Computed values

Q: What does PBEsol give for a (100)-oriented Ag1 Ba1 Na1 Se4 Sn1 surface [I-4, #82] (film 7.4 angstroms in thickness)?
A: The E_surf is 0.25 J/m².

Task: estimate the WC result for a (010)-oriented Ga4 Se3 Te3 surface [Cm, #8] (film 6.1 angstroms in thickness) (remark: doubtful: it includes the strain energy of another functional's geometry).
Answer: E_surf 0.44 J/m²

Task: estimate the SCAN+rVV10 result for neutral gold on the bromine site (AuBr) in Au1 Br1 Ca2 O2 [R-3m, #166] (24 atoms per supercell, pure elements as reference) (remark: doubtful: it includes the strain energy of another functional's geometry).
Answer: energy of formation 3.51 eV

Q: What does HSE06 give for the (10-10) surface of Hf4CN3 [P-3m1] (8.2 Å film)?
A: The calculated electronic band gap is 0.00 eV.

Q: What does PBEsol give for a cobalt-on-copper substitution (CoCu) in Cu1 Ga1 Hf2 [Fm-3m, #225] (25% Co doping) (remark: doubtful: the cells may differ in a second way, such as a distortion that only some of them made, so their differences needn't come from the stated change)?
A: The D(E) averaged from about 0.4 eV below to about 0.4 eV above E_F is 0.642 states/eV per atom.

Task: estimate the LDA result for Au4 Br3 F1 [Cmm2, #35].
Answer: calculated maximum bandgap in the neighbourhood of the Fermi energy 0.927 eV and calculated E_gap (HOMO-LUMO) 0.927 eV

Q: What does PET-OMat-S (machine-learned potential) give for the (010) surface of Ti2ZnGe3 [Amm2] (9.1 Å film)?
A: The E_surf is 1.62 J/m².

Q: What does r2SCAN+SOC give for Ag2 Ba1 In4 Pd1 [R-3m, #166] (remark: doubtful)?
A: The D(E) averaged from about 0.2 eV below to about 0.2 eV above E_F is 0.374 states/eV per atom.

Task: estimate the SOGGA result for Ag1 Al1 Cu1 In1 Te4 [I-4, #82].
Answer: elastic Debye temperature θ_D 193.7 K

Q: What does r2SCAN give for La1 Mg1 Pd1 [P-62m, #189]?
A: The D(E) averaged from about 0.4 eV below to about 0.4 eV above E_F is 0.715 states/eV per atom.

Task: estimate the LDA result for a neutral sulfur vacancy (VS) (site 6 of 6) in Cd4 Hg1 Mg1 S6 [Cm, #8] (36 atoms per supercell, pure elements as reference) (remark: doubtful: it includes the strain energy of another functional's geometry).
Answer: energy of formation 3.14 eV

Q: What does r2SCAN give for a (100)-oriented Pb5 S3 Se1 Te1 surface [Imm2, #44] (film 8.5 angstroms in thickness)?
A: The mean nearest-neighbor separation is 2.779 Å, the geometric slab thickness excluding atomic radii is 6.998 Å and the minimum distance between any two atoms is 2.714 Å.

Q: What does r2SCAN give for a neutral W vacancy in ZrTiW2Si8 [C222] (24-atom cell)?
A: The D(E) averaged from about 0.4 eV below to about 0.4 eV above E_F is 0.290 states/eV per atom.

Q: What does r2SCAN+D3(BJ)-ATM give for a (11-20)-oriented C1 Nb1 Sn1 V1 surface [P-6m2, #187] (film 7.9 angstroms in thickness)?
A: The electron work function is 3.98 eV.

Q: What does r2SCAN give for Co2 Ga1 Y2 [P4/mbm, #127]?
A: The D(E) averaged from about 0.4 eV below to about 0.4 eV above E_F is 0.789 states/eV per atom, the spin polarization P close to the Fermi level is -33.81 % and the maximum local spin moment is 1.416 μ_B.

Task: estimate the r2SCAN result for a (10-10)-oriented In3 Ru1 Y2 surface [P6_3/mmc, #194] (film 15.0 angstroms in thickness).
Answer: mean nearest-neighbor separation 2.957 Å, geometric slab thickness excluding atomic radii 13.81 Å and minimum distance between any two atoms 2.742 Å

Task: estimate the r2SCAN result for Br1 H1 S1 Tl2 [P2_1/m, #11].
Answer: effective mass of electrons 0.33 m_e

Q: What does optB88-vdW give for a (010)-oriented Nb5 V1 surface [C2/m, #12] (film 13.6 angstroms in thickness)?
A: The D(E) averaged from about 0.2 eV below to about 0.2 eV above E_F is 1.364 states/eV per atom.

Task: estimate the PET-OMat-S (machine-learned potential) result for As1 Hf2 P5 Y4 [C2/m, #12].
Answer: transverse wave speed c_T in a polycrystalline solid 3.252 km/s and elastic Debye temperature θ_D 387.6 K

Task: estimate the r2SCAN+rVV10 result for Cr1 H6 K3 [Fm-3m, #225].
Answer: calculated electronic band gap 3.00 eV

Q: What does HSE06 give for a (110)-oriented L21 YAu2In surface (film 9.7 angstroms in thickness)?
A: The electron work function is 3.89 eV.

Task: estimate the SOGGA result for a (110)-oriented Cd1 Hg2 Se2 Te1 surface [Cmc2_1, #36] (film 19.8 angstroms in thickness) (remark: doubtful: it includes the strain energy of another functional's geometry).
Answer: E_surf 0.20 J/m²

Q: What does rVV10 give for Bi4 Sb1 Sc1 Te9 [Cm, #8]?
A: The effective mass of electrons is 0.21 m_e.

Task: estimate the r2SCAN result for Al substituting for Ge (next to 2 C and 2 Ge) in Ge4SiC [I-4m2] (1 in 20).
Answer: substitution energy E_sub -0.73 eV

Q: What does HSE12s give for a (110)-oriented Ta2 V1 W3 surface [P4/mmm, #123] (film 8.9 angstroms in thickness)?
A: The D(E) averaged from about 0.2 eV below to about 0.2 eV above E_F is 0.754 states/eV per atom.

Task: estimate the WC result for Au substituting for Pd (next to 7 Mg, 6 Pd and 1 Sn) in Mg5Pd6Sn [P2/m] (1 in 12) (remark: doubtful: it includes the strain energy of another functional's geometry).
Answer: substitution energy E_sub 0.26 eV

Task: estimate the r2SCAN result for a (100)-oriented Mn1 Sb2 Zr5 surface [I4/mcm, #140] (film 11.0 angstroms in thickness) (remark: doubtful).
Answer: electron work function 4.04 eV

Q: What does r2SCAN give for a cadmium-on-aluminum substitution (CdAl) in Al1 Cu2 Ga1 Se4 [I-42m, #121] (1 out of 5)?
A: The substitution energy E_sub is 1.04 eV.

Q: What does r2SCAN give for a chlorine-on-sulfur substitution (ClS) (2-fold site) in As1 K1 S3 [P1, #1] (1 out of 18)?
A: The substitution energy E_sub is 0.09 eV.

Q: What does TM give for a (110)-oriented Fe1 Mo2 Ta3 surface [P4/mmm, #123] (film 8.9 angstroms in thickness)?
A: The total magnetic moment per atom is 0.14 μB/atom.

Q: What does HSE06 give for the neutral helium interstitial (He_i) in Ag1 Cr2 S4 [I4_1/amd, #141] (28-atom host supercell) (remark: doubtful: the cell, or its vacuum, may be too small for this result)?
A: The total magnetization of the cell is 22 μ_B.

Task: estimate the PBEsol result for the (100) surface plane of CuTa2O6 (copper(II) tantalate) [P-1, #2] (film 14.6 angstroms in thickness) (remark: not the ground state).
Answer: E_surf 0.86 J/m²